First-principles data

With r²SCAN, we obtain for Zr2TiSn [P4/mmm] (remark: metallic, and in good metals electrons carry most of the heat) a B/G ratio of 2.54, a longitudinal wave velocity of 4.72 km/s, a shear-wave speed cs of 2.40 km/s, a Debye sound velocity vD of 2.69 km/s, a θD of 289 K and a minimum lattice contribution to the thermal conductivity of 0.69 W/(m K).

Calculations on K2Na3InO4 [Pnnm] with r2SCAN shifted to the HSE06 gap yield a refractive index along the a axis at 589 nm of 1.75, a real part of the refractive index for E ∥ b at 589 nm of 1.74 and a refractive index at 589 nm for light polarized along c of 1.74.

With r²SCAN, we obtain for the strontium molybdenum arsenide Sr2Mo3As3 [P-6m2] a mean Sr Bader volume of 20.8 Å^3, a mean Mo Bader volume of 15.1 Å^3 and a mean As Bader volume of 31.4 Å^3.

With r2SCAN+rVV10, we obtain for Gd2H2I3Br [P3m1] a Gd-site μ_spin magnitude (incl. SOC) of 6.86 μ_B.

Calculations on KSm(SO4)2 [P-1] with r²SCAN yield a ΔE(VB1–VB2) of 0.01 eV.

With r²SCAN, we obtain for the strontium calcium oxide Sr3CaO4 [Pm-3m] a ∂Eg/∂p of -6.4 meV/GPa, a calculated band gap volume deformation potential of 0.63 eV, a calculated change in the smallest direct energy gap per unit volumetric strain of 0.63 eV and a B of 98.1 GPa.

Calculations on the Pt-Cu-Al compound Pt8Cu2Al [C2/m] with r²SCAN yield a dNN(Pt–Cu) of 2.65 Å, a distance between nearest platinum atoms of 2.68 Å and a dNN(Pt–Al) of 2.69 Å.

Calculations on the yttrium molybdenum silicide Y2Mo3Si4 [P2_1/c] with r²SCAN yield a plasma frequency of 1.47 eV, a root-mean-square Fermi velocity of 2.16 ×10⁵ m/s, a ρλ of 54.9 ×10⁻¹⁶ Ω m², a minimum plasma frequency of 1.37 eV, a maximum Drude plasma frequency of 1.56 eV and a product of resistivity and electron mean free path along the most favourable axis of 49.2 ×10⁻¹⁶ Ω m².